Simulation summary

Formula  Space group  System  Method  Remark  Result
AuSbO2  R-3m  at 5 GPa  GGA-PBEsol  -  unit-cell parameter a 3.511 Å; cell parameter along the c axis 18.28 Å; ρ_calc 8.952 g/cc; mean nearest-neighbour distance 2.066 Å; shortest O–neighbor distance in the first coordination shell 1.993 Å; longest O bond length in the first coordination shell 1.993 Å
PbS₂Sn  -  two-dimensional (2D) nanosheet, +1.5% biaxial strain in its plane  GGA-PBE  -  hole conductivity effective mass (directional harmonic mean) 0.537 mₑ; elastic strain energy 2.822 meV atom⁻¹; avg. in-plane σ_2D (tension > 0) 0.685 N/m
Sb2S3  R-3m  -1% biaxial strain in the (0001) plane  DFT-LDA  doubtful: the gap is so narrow that the bands may be inverted  electron effective mass m* 0.16 mₑ
ordered Si₀.₅Sn₀.₅  #44  +1.2% biaxial strain in the (001) plane  MACE-MPA-0 (machine-learned potential)  -  V/N 27.5 Å3/atom
AlAs₂In₂Sb  #44  +2.4% uniaxial strain along [001]  DFT-LDA  -  elastic strain energy 2.374 meV atom⁻¹; uniaxial stress σ (positive in tension) 1.266 GPa
Al7Te10  R32  -  DFT-LDA  -  electron effective mass m* 0.78 mₑ
Mo2S3Te  P3m1  -  DFT-LDA  -  ΔH_f -0.84 eV/atom
LiNaClBr  R3m  -  PBE+D3  -  V/N 21.3 Å3/atom
C₂GeTa  #156  P3m1 order with 25% unlike pairs  MACE-MPA-0 (machine-learned potential)  -  ΔH_f 0.20 eV/atom
Ta4Ti3C7  Cm  -1% biaxial strain in the (001) plane  GGA-PBEsol  -  longest C bond length in the first coordination shell 2.225 Å; strain component in the direction normal to (001) 0.594 %
α-AlH₆Li₃  -  +3% uniaxial strain along [0001]  GGA-PBE  -  calculated band gap 3.47 eV
In₂NSb  #160  +0.75% uniaxial strain along [11-20]  GGA-PBE  -  density of states N(E) averaged over approximately E_F ± 0.2 eV 0.312 states/eV per atom